Calculated properties

a-In–Ga–Zn–O with cation ratio In:Ga:Zn = 2:1:3, 36 Zn atoms, pristine, quenched model 6 | r2SCAN (remark: such values missed their lab check; a learned potential made the glass) | mean size of the quadrupole coupling C_Q of ⁶⁷Zn (over all) 21.3 MHz | mean size of the quadrupole coupling C_Q of ⁶⁷Zn (over the 26 bonded to 4 O) 22.1 MHz | mean size of the quadrupole coupling C_Q of ⁶⁷Zn (over the 10 bonded to 5 O) 19.3 MHz
amorphous gallium zinc oxide with an atomic Ga:Zn ratio of 1:2, 48 Zn atoms, pristine, quenched model 6 | r2SCAN (remark: such values missed their lab check; a learned potential made the glass) | mean size of the quadrupole coupling C_Q of ⁶⁷Zn (over all) 22.0 MHz | mean size of the quadrupole coupling C_Q of ⁶⁷Zn (over the 42 bonded to 4 O) 21.2 MHz | mean size of the quadrupole coupling C_Q of ⁶⁷Zn (over the 4 bonded to 5 O) 17.8 MHz